N4TaTi4 (001) surface (No. 87) by RPA, on RPBE's structures => CO adsorption energy E_ads calculated within the random-phase approximation (RPA) -2.42 eV
BeIn2Se4 (100) surface (No. 82) by r2SCAN+rVV10 => ionization potential 6.06 eV
Ag2HgS3SeSn (No. 8), neutral sulfur monovacancy (V_S) by HSE => vacancy-induced Δμ_tot 0.00 Bohr magnetons
Ge5Ti6 (No. 72) by GGA-PBEsol => total magnetic moment per atom 0.00 μB per atom
MnSc24Se24S23 (P1) by r²SCAN => average volume per atom 21.5 Å3/atom
AlCNSi (No. 156) by r2SCAN+rVV10 => formation enthalpy -0.96 eV per atom
CuMn2O4 (No. 74) by r²SCAN => theoretical density 5.48 g/cc, energy relative to competing phases 13 meV/atom [experiment: CuMn2O4 (Fd-3m): density 5270 kg/m³]
Li4Pr3Ge4 (Immm), (011) surface by r²SCAN => work function φ 3.17 eV
Ir3O8Sr2 (No. 12) by r²SCAN => spontaneous magnetization 0.00 T
telluronevskite (Bi3TeSe2) (P-3m1), temperature: 300, doping: 20 by r2SCAN with spin-orbit coupling => electron m*_cond at n = 10²⁰ cm⁻³ and 300 K 0.26 m_0, maximum n-type power factor at 300 K (τ = 10 fs) 9.8 μW/(cm K²), doping-optimised n-type power factor along the most favourable axis at 300 K for a 10 fs scattering time 13.0 μW/(cm K²), conductivity effective mass at a hole concentration of 10²⁰ cm⁻³ and 300 K 0.33 m_0, p-type power factor maximised over carrier concentration at 300 K for a 10 fs scattering time 10.7 μW/(cm K²), (S²σ)_max for hole doping along the highest-PF axis (CRTA, τ = 10 fs, T = 300 K) 15.9 μW/(cm K²)
O7Sc2V2 (No. 227) by r2SCAN+U => largest site-resolved magnetic moment 0.82 Bohr magnetons, spontaneous magnetization 0.20 T, lowest energy among non-FM spin configurations, referenced to FM 5.1 meV per magnetic atom
HfTiRu2 (P4/mmm), (101) surface by r²SCAN => surface energy per unit area 2.80 J m-2
La2Mo2O9 (No. 1) by r²SCAN => total magnetic moment per atom 0.00 μB per atom
beta-MgPd3 by r²SCAN => average volume per atom 15.2 Å3/atom
O16TcZr7 (No. 1) by r²SCAN => formation enthalpy -3.43 eV per atom
spessartine (Al2Mn3O12Si3), (110)-oriented surface by r2SCAN+U => surface energy per unit area 2.37 J m-2
O4TiZn2 (No. 62) by r²SCAN => theoretical density 4.25 g/cc, energy relative to competing phases 82 meV/atom, atomization energy per atom 5.00 eV per atom [experiment: O4TiZn2 (spinel, Fd-3m): density 5.12 g/cm³]
Ruddlesden-Popper Ba2O4Sn (No. 139) by r²SCAN => theoretical density 6.54 g/cc, energy relative to competing phases -31 meV/atom [experiment: Ba2O4Sn (I4/mmm): density 6.4 g/cm³ (nanostructure, experimental, nanocrystalline powder, hydrostatic in toluene)]
Mg3MoN4 (Pmn21) by r2SCAN (on a learned potential's structures, which DFT didn't relax again where its forces were small, with any size correction from that potential's own relaxations) => migration energy E_m of Cu_i along the easiest route 0.569 eV
AlCaGdO4 (No. 107) by r²SCAN => average volume per atom 11.4 Å3/atom
NaS3Tl (No. 36) by r2SCAN+rVV10 => minimum interband spacing to the next-higher band over near-edge electron states 0.76 eV, effective electron mass m_n* in the direction of lowest mass 0.28 m_0, largest principal value of the conduction-band effective mass tensor 2.90 m_0, splitting between the spin-up and spin-down conduction band minima 0.00 eV, energy of the next band above the CBM at the same k-point, relative to the CBM 0.92 eV, smallest separation ΔE_min to the next band for near-edge hole states 0.02 eV
GaInRh2 (001) surface (No. 123) by GGA-PBEsol => work function φ 3.80 eV
Bi8CuIn3Nb4O28 (No. 1) by r²SCAN => formation enthalpy -1.88 eV per atom
HfCuSi2 (P4/nmm), compare: mixture by GGA-PBEsol => V_0 (PBEsol) 14.79 Å3/atom, PBEsol formation enthalpy ΔH_f at 0 K -0.552 eV per atom